RPBE on rescaled r²SCAN geometries predicts that tetragonal tantalum monophosphide (TaP) (space group I4_1md, tetragonal) (remark: not checked against measurements) has a bulk ballistic G/A along [110] (T = 300 K) of 0.0534 ×10¹⁵ S/m².

RPBE on rescaled PBEsol geometries predicts that cubic cobalt monoaluminide (CoAl) (space group Pm-3m, cubic) (remark: not checked against measurements) has a bulk ballistic G/A along [111] (T = 300 K) of 0.421 ×10¹⁵ S/m².

PBEsol on rescaled r²SCAN geometries predicts that orthorhombic Cu3Al (space group Pmmn, orthorhombic) (with the a axis shorter than b) (remark: not checked against measurements) has a bulk ballistic G/A along [010] (T = 300 K) of 0.960 ×10¹⁵ S/m².

RPBE on rescaled r²SCAN geometries predicts that cubic molybdenum (Mo) (space group Im-3m, cubic) (remark: not checked against measurements) has a bulk ballistic G/A along [011] (T = 300 K) of 1.17 ×10¹⁵ S/m².

RPBE on rescaled r²SCAN geometries gives tetragonal titanium monoaluminide (TiAl) (space group P4/mmm, tetragonal) (indices of the four-atom cell) (remark: not checked against measurements) a bulk ballistic G/A along [1-10] (T = 300 K) of 0.842 ×10¹⁵ S/m².

RPBE on rescaled r²SCAN geometries predicts that Rh (space group Fm-3m) (remark: not checked against measurements) has a bulk ballistic G/A along [111] (T = 300 K) of 2.16 ×10¹⁵ S/m².

PBEsol on rescaled r²SCAN geometries predicts that Ru (space group P63/mmc) (remark: not checked against measurements) has a bulk ballistic G/A along [0001] (T = 300 K) of 1.69 ×10¹⁵ S/m².

PBEsol + non-self-consistent spin-orbit coupling on rescaled r²SCAN geometries predicts that Ir (space group Fm-3m) (remark: not checked against measurements) has a bulk ballistic G/A along [011] (T = 300 K) of 1.94 ×10¹⁵ S/m².